Simulation summary

With r²SCAN+rVV10 shifted to the HSE06 gap, we obtain for C12H9ClN2O2Ru (space group P-1) a long-wavelength limit of the optical refractive index n$_∞$ of 1.91, a high-frequency dielectric constant ε$_∞$ of 3.64, a refractive index at a wavelength of 589 nm of 1.98, a long-wavelength refractive-index anisotropy of 0.456, a birefringence value (Δn) at λ = 589 nm of 0.531 and an Abbe number (ν$_d$) of 16.
Calculations on I$_6$KPa (space group C2/m) with r²SCAN+rVV10 shifted to the HSE06 gap yield a calculated blueshift of the absorption onset from the bandgap of 0.23 eV, a direct optical absorption onset E$_{onset}$ at 10 μm⁻¹ of 2.85 eV, a direct-transition absorption coefficient α(589 nm) of 0.00 per μm and a photovoltaic efficiency limit of a 0.5 μm film from direct optical transitions of 8.6 %.